First-principles data

Calculations on Sc2MoN4 (space group P4/nmm, #129) with r2SCAN yield a volume of 11.9 Å³ per atom.

With r2SCAN, we obtain for the (01-15) surface of NiAl2GeO6 (space group R3) (remark: may be polar) a surface energy of 1.95 J/m².

With r2SCAN, we obtain for Sr2B (space group I4/mmm) (remark: the magnetic order is undecided) a largest atomic moment of 0.05 μB, a magnetisation of 0.01 T and a size of the spin polarisation at Fermi level of 22 %.

Calculations on Sr4CuO5 (space group C2/m, #12) with r2SCAN yield a magnetic moment of 0.00 μB per atom.

With r2SCAN+DMFT at 600 K with a fixed double counting, we obtain for NiPd3Cu2 (space group P4/mmm) (double counting: fixed, bands: r2scan, kelvin: 600) a magnetic ions' share of the states at the poorer edge of the gap by DMFT, taken as 0 if there is no gap or a wide band sets it of 0.00 %.

Calculations on Tl2YCuSe3 (space group P6_3/mmc, #194) with HSE06 yield a calculated least direct gap of 1.69 eV and a calculated band gap with spin-orbit coupling of 0.78 eV.

Calculations on Al2ZrO5 (space group Cmcm, #63) with r2SCAN yield a magnetic moment of 0.00 μB per atom.

With r2SCAN, we obtain for ScSiCN(20-21) (space group P6_3mc, #186) (remark: may be polar) a surface energy of 2.19 J/m².

With r2SCAN+U, we obtain for FeF4 (space group P2_1/c, #14) a shear modulus of 14 GPa and a Young's modulus of 35 GPa.

Calculations on Hf5TiC5 (space group C2/m) with r2SCAN yield a formation energy of -0.94 eV per atom.

With r2SCAN, we obtain for RaMn2N2 (space group I4/m) a calculated band gap of 0.00 eV.

With r2SCAN, we obtain for the (0001) surface of Cs3K7BaSb4 (space group R3m) (remark: may be polar) a surface energy of 0.26 J/m².